| Formula | System | Functional | Remark | Result |
|---|---|---|---|---|
| hydrogenated amorphous silicon (a-Si:H) containing 10% hydrogen (H12Si108 supercell) | reaction Si-H + NH3 → Si-NH2 + H2 of one molecule with one Si-H bond, at one 1.5 Å bond picked as typical, with the attacked Si bonded to H at 1.50, Si at 2.30, Si at 2.32 and Si at 2.32 Å, and the leaving H to 1 Si, at the transition state | r2SCAN+rVV10 | a learned potential made the glass; the highest of 2 saddles | imaginary frequency (rest of the glass fixed) 298 cm^-1; separation between the Si under attack and the departing H 2.00 Å; interatomic distance from the attacked Si center to the N of the reacting molecule 1.92 Å; N–H distance (N from the molecule, H the transferred atom) 1.03 Å; H–H distance between the leaving and transferred atoms 2.13 Å |
| amorphous Al3O3N | reaction Al-N + H2 → Al-H + H-N of one molecule with one Al-N bond, at one 1.92 Å bond picked for a low transition state, with the attacked Al bonded to 1 O and 3 N, and the leaving N to 4 Al at angles of 101°, 106° and 133° to the bond, at the transition state | r2SCAN+rVV10 | a learned potential made the glass; other bonds change too | imaginary frequency (rest of the glass fixed) 522 cm^-1; separation between the Al under attack and the departing N 2.72 Å; d(Al–H) between the attacked atom and the attacking atom from the molecule 1.77 Å; distance between the attacking H of the molecule and the transferred H 0.87 Å; distance between the leaving N and the transferred H 1.55 Å |
| P2O5-SiO2 glass with an atomic ratio Si:P of 8:1 (model composition Si32P4O74) | reaction Si-O + H2S → Si-SH + H-O of one molecule with one Si-O bond, transition state for attack on a representative 1.62 Å Si–O bond, attacked Si coordinated by 4 O, leaving O by 2 Si at 141° to that bond | r2SCAN+rVV10 | the glass is a bond-switching model; other bonds change too | imaginary frequency (rest of the glass fixed) 621 cm^-1; separation between the Si under attack and the departing O 1.94 Å; interatomic distance from the attacked Si center to the S of the reacting molecule 2.43 Å; S–H distance (S from the molecule, H the transferred atom) 1.66 Å; distance between the leaving O and the transferred H 1.21 Å |
| glassy Al2SiO5 | reaction Al-O + H2 → Al-H + H-O of one molecule with one Al-O bond, transition structure for attack on a 1.92 Å bond picked for a low-energy TS, target Al 5-fold coordinated by O, leaving O 3-fold by Al at 124° and 127° to the bond | r2SCAN+rVV10 | a learned potential made the glass | imaginary frequency (rest of the glass fixed) 442 cm^-1; separation between the Al under attack and the departing O 2.68 Å; d(Al–H) between the attacked atom and the attacking atom from the molecule 1.73 Å; distance between the attacking H of the molecule and the transferred H 0.98 Å; distance between the leaving O and the transferred H 1.26 Å |
| glassy In2O3 | reaction In-O + H2 → In-H + H-O of one molecule with one In-O bond, transition state, at a typical 2.11 Å In–O bond, attacked In bonded to 5 O, leaving O to 4 In at 99°, 117° and 126° to the bond | r2SCAN+rVV10 | a learned potential made the glass; other bonds change too; reducing the cations instead may be far more favourable | imaginary frequency (rest of the glass fixed) 777 cm^-1; separation between the In under attack and the departing O 2.36 Å; d(In–H) between the attacked atom and the attacking atom from the molecule 2.01 Å; distance between the attacking H of the molecule and the transferred H 0.93 Å; distance between the leaving O and the transferred H 1.26 Å |
| glassy GeS2 | reaction Ge-S + HCl → Ge-Cl + H-S of one molecule with one Ge-S bond, transition state for one 2.35 Å Ge–S bond chosen for a low TS energy, attacked Ge bonded to 2 S, leaving S bonded to 2 Ge with a bond angle of 83° | r2SCAN+rVV10 | a learned potential made the glass; the attacked bond doesn't fully break | imaginary frequency (rest of the glass fixed) 105 cm^-1; separation between the Ge under attack and the departing S 2.46 Å; interatomic distance from the attacked Ge center to the Cl of the reacting molecule 2.65 Å; Cl–H distance (Cl from the molecule, H the transferred atom) 1.39 Å; distance between the leaving S and the transferred H 1.93 Å |
| non-crystalline SiOₓ of composition x = 1.75 (Si40O70 cell) | reaction Si-Si + HBr → Si-Br + H-Si of one molecule with one Si-Si bond, at one 2.3 Å bond picked for a low product, with the attacked Si bonded to 3 O and 1 Si, and the leaving Si to 3 O and 1 Si at angles of 110°, 110° and 111° to the bond, at the transition state | r2SCAN+rVV10 | the glass is a bond-switching model; other bonds change too | imaginary frequency (rest of the glass fixed) 788 cm^-1; distance between the attacked and leaving Si atoms 2.51 Å; interatomic distance from the attacked Si center to the Br of the reacting molecule 2.63 Å; Br–H distance (Br from the molecule, H the transferred atom) 1.82 Å; distance between the leaving Si and the transferred H 1.89 Å |
| glassy LaAlO3 | reaction Al-O + CH3OH → Al-OCH3 + H-O of one molecule with one Al-O bond, at one 1.75 Å bond picked as typical, with the attacked Al bonded to 4 O, and the leaving O to 2 Al and 2 La at angles of 85°, 121° and 126° to the bond, at the transition state | r2SCAN+rVV10 | a learned potential made the glass; other bonds change too; the attacked bond doesn't fully break; a higher saddle may lie on the way | imaginary frequency (rest of the glass fixed) 151 cm^-1; separation between the Al under attack and the departing O 1.83 Å; interatomic distance from the attacked Al center to the O of the reacting molecule 2.18 Å; O–H distance (O from the molecule, H the transferred atom) 1.98 Å; distance between the leaving O and the transferred H 0.97 Å |